Simulation summary

r²SCAN run on Nd5Sb3 in No. 193 finished: Drude plasma frequency calculated with r2SCAN = 2.80 eV, line resistivity at 8 nm linewidth and 300 K (square cross-section, r2SCAN) = 47.1 μΩ cm, phonon contribution to the resistivity at 77 K (Ziman formula, r2SCAN meta-GGA) = 14.43 μΩ cm, Drude momentum relaxation time at T = 300 K calculated with r²SCAN = 8.9 fs, r2SCAN phonon-limited TCR at 300 K = 0.345 % per K, ρ_max/ρ_min over crystal directions in r2SCAN = 2.90
the bands' velocities (r2SCAN, with PBEsol's spin-orbit correction) run on Zr2CSb in P63/mmc finished: Drude plasma frequency calculated with r2SCAN = 4.79 eV
r²SCAN run on LiCa4In3 in R-3m finished: Drude plasma frequency calculated with r2SCAN = 3.64 eV, line resistivity at 8 nm linewidth and 300 K (square cross-section, r2SCAN) = 66.3 μΩ cm, phonon contribution to the resistivity at 77 K (Ziman formula, r2SCAN meta-GGA) = 8.38 μΩ cm, Drude relaxation time at 300 K = 9.5 fs, r2SCAN phonon-limited TCR at 300 K = 0.344 % per K, ρ_max/ρ_min over crystal directions in r2SCAN = 1.01
the bands' velocities (r2SCAN, with PBEsol's spin-orbit correction) run on CaLaSn2 in No. 38 finished: Drude plasma frequency calculated with r2SCAN = 2.41 eV
r²SCAN run on Pt4B3 in C2/c finished: Drude plasma frequency calculated with r2SCAN = 4.63 eV, line resistivity at 8 nm linewidth and 300 K (square cross-section, r2SCAN) = 42.0 μΩ cm, phonon contribution to the resistivity at 77 K (Ziman formula, r2SCAN meta-GGA) = 6.06 μΩ cm, Drude momentum relaxation time at T = 300 K calculated with r²SCAN = 7.5 fs, phonon-limited TCR at 300 K = 0.370 % per K, ρ_max/ρ_min over crystal directions in r2SCAN = 2.52
the bands' velocities (r2SCAN, with PBEsol's spin-orbit correction) run on LiMgIrIn in No. 216, spin-orbit: if heavy finished: Drude plasma frequency calculated with r2SCAN = 6.35 eV
r²SCAN run on CaIr4Si3 in No. 123 finished: Drude plasma frequency calculated with r2SCAN = 5.14 eV, line resistivity at 8 nm linewidth and 300 K (square cross-section, r2SCAN) = 24.7 μΩ cm, phonon contribution to the resistivity at 77 K (Ziman formula, r2SCAN meta-GGA) = 1.86 μΩ cm, Drude momentum relaxation time at T = 300 K calculated with r²SCAN = 15.7 fs, r2SCAN phonon-limited TCR at 300 K = 0.374 % per K, ρ_max/ρ_min over crystal directions in r2SCAN = 1.22
the bands' velocities (r2SCAN, with PBEsol's spin-orbit correction) run on TiTa3C4 in No. 139, spin-orbit: if heavy finished: Drude plasma frequency calculated with r2SCAN = 7.01 eV
r²SCAN run on MgAg3 in No. 139 finished: Drude plasma frequency calculated with r2SCAN = 8.85 eV, line resistivity at 8 nm linewidth and 300 K (square cross-section, r2SCAN) = 12.5 μΩ cm, phonon contribution to the resistivity at 77 K (Ziman formula, r2SCAN meta-GGA) = 0.55 μΩ cm, Drude momentum relaxation time at T = 300 K calculated with r²SCAN = 21.2 fs, r2SCAN phonon-limited TCR at 300 K = 0.352 % per K, ρ_max/ρ_min over crystal directions in r2SCAN = 1.06
r²SCAN run on AcIr2Ge2 in No. 129 finished: Drude plasma frequency calculated with r2SCAN = 3.81 eV, line resistivity at 8 nm linewidth and 300 K (square cross-section, r2SCAN) = 48.8 μΩ cm, phonon contribution to the resistivity at 77 K (Ziman formula, r2SCAN meta-GGA) = 9.97 μΩ cm, Drude momentum relaxation time at T = 300 K calculated with r²SCAN = 6.7 fs, r2SCAN phonon-limited TCR at 300 K = 0.349 % per K, ρ_max/ρ_min over crystal directions in r2SCAN = 4.58
r²SCAN run on B2 ScCd in No. 221 finished: Drude plasma frequency calculated with r2SCAN = 4.40 eV, line resistivity at 8 nm linewidth and 300 K (square cross-section, r2SCAN) = 27.9 μΩ cm, phonon contribution to the resistivity at 77 K (Ziman formula, r2SCAN meta-GGA) = 3.28 μΩ cm, Drude relaxation time at 300 K = 13.82 fs, r2SCAN phonon-limited TCR at 300 K = 0.355 % per K, ρ_max/ρ_min over crystal directions in r2SCAN = 1.00
r²SCAN run on Ca5Au2 in No. 15 finished: Drude plasma frequency calculated with r2SCAN = 3.01 eV, line resistivity at 8 nm linewidth and 300 K (square cross-section, r2SCAN) = 54.3 μΩ cm, phonon contribution to the resistivity at 77 K (Ziman formula, r2SCAN meta-GGA) = 8.01 μΩ cm, Drude relaxation time at 300 K = 14.4 fs, r2SCAN phonon-limited TCR at 300 K = 0.344 % per K, ρ_max/ρ_min over crystal directions in r2SCAN = 1.26
the bands' velocities (r2SCAN, with PBEsol's spin-orbit correction) run on AcIr2Al5 in No. 71 finished: Drude plasma frequency calculated with r2SCAN = 4.32 eV
the bands' velocities (r2SCAN, with PBEsol's spin-orbit correction) run on Zr10Al3Sb3 in No. 189 finished: Drude plasma frequency calculated with r2SCAN = 2.44 eV
r²SCAN run on Ni3PdSi4 in No. 11 finished: Drude plasma frequency calculated with r2SCAN = 5.05 eV, line resistivity at 8 nm linewidth and 300 K (square cross-section, r2SCAN) = 19.3 μΩ cm, phonon contribution to the resistivity at 77 K (Ziman formula, r2SCAN meta-GGA) = 1.86 μΩ cm, Drude momentum relaxation time at T = 300 K calculated with r²SCAN = 13.6 fs, phonon-limited TCR at 300 K = 0.380 % per K, ρ_max/ρ_min over crystal directions in r2SCAN = 1.33
r²SCAN run on Hf4GaC2 in No. 63 finished: Drude plasma frequency calculated with r2SCAN = 3.70 eV, line resistivity at 8 nm linewidth and 300 K (square cross-section, r2SCAN) = 29.1 μΩ cm, phonon contribution to the resistivity at 77 K (Ziman formula, r2SCAN meta-GGA) = 4.67 μΩ cm, Drude momentum relaxation time at T = 300 K calculated with r²SCAN = 10.7 fs, r2SCAN phonon-limited TCR at 300 K = 0.404 % per K, ρ_max/ρ_min over crystal directions in r2SCAN = 2.83
r²SCAN run on α-ThC2 in C2/c finished: Drude plasma frequency calculated with r2SCAN = 5.84 eV, line resistivity at 8 nm linewidth and 300 K (square cross-section, r2SCAN) = 21.3 μΩ cm, phonon contribution to the resistivity at 77 K (Ziman formula, r2SCAN meta-GGA) = 1.53 μΩ cm, Drude momentum relaxation time at T = 300 K calculated with r²SCAN = 13.1 fs, phonon-limited TCR at 300 K = 0.406 % per K, ρ_max/ρ_min over crystal directions in r2SCAN = 3.49
r²SCAN run on Ti5TaC6 in No. 12 finished: Drude plasma frequency calculated with r2SCAN = 4.76 eV, line resistivity at 8 nm linewidth and 300 K (square cross-section, r2SCAN) = 34.0 μΩ cm, phonon contribution to the resistivity at 77 K (Ziman formula, r2SCAN meta-GGA) = 0.72 μΩ cm, Drude relaxation time at 300 K = 16.2 fs, r2SCAN phonon-limited TCR at 300 K = 0.524 % per K, ρ_max/ρ_min over crystal directions in r2SCAN = 1.04
r²SCAN run on TiV5C6 in No. 12 finished: Drude plasma frequency calculated with r2SCAN = 4.79 eV, line resistivity at 8 nm linewidth and 300 K (square cross-section, r2SCAN) = 52.9 μΩ cm, phonon contribution to the resistivity at 77 K (Ziman formula, r2SCAN meta-GGA) = 4.25 μΩ cm, Drude momentum relaxation time at T = 300 K calculated with r²SCAN = 4.7 fs, phonon-limited TCR at 300 K = 0.424 % per K, ρ_max/ρ_min over crystal directions in r2SCAN = 1.39
r²SCAN run on LaPt in No. 63 finished: Drude plasma frequency calculated with r2SCAN = 5.33 eV, line resistivity at 8 nm linewidth and 300 K (square cross-section, r2SCAN) = 22.5 μΩ cm, phonon contribution to the resistivity at 77 K (Ziman formula, r2SCAN meta-GGA) = 3.98 μΩ cm, Drude momentum relaxation time at T = 300 K calculated with r²SCAN = 9.4 fs, r2SCAN phonon-limited TCR at 300 K = 0.341 % per K, ratio of the largest to the smallest principal resistivity = 1.84
r²SCAN run on alpha′-Ag3In finished: Drude plasma frequency calculated with r2SCAN = 8.60 eV, line resistivity at 8 nm linewidth and 300 K (square cross-section, r2SCAN) = 16.3 μΩ cm, phonon contribution to the resistivity at 77 K (Ziman formula, r2SCAN meta-GGA) = 1.24 μΩ cm, Drude momentum relaxation time at T = 300 K calculated with r²SCAN = 11.5 fs, r2SCAN phonon-limited TCR at 300 K = 0.342 % per K, ρ_max/ρ_min over crystal directions in r2SCAN = 1.00